Compound & Symmetry & Method & Remark & E_form [eV atom⁻¹] \\
\hline
CaCd₄P₄Sr & C2/m, #12 & BLYP & doubtful: it includes the strain energy of another functional's geometry & -0.65 \\